Calculations on AlCo₄Fe₂In (R3̄m) (+1.2% biaxial strain in the (0001) plane) with r2SCAN+rVV10 yield a magnetization M of 1.3 μB/atom.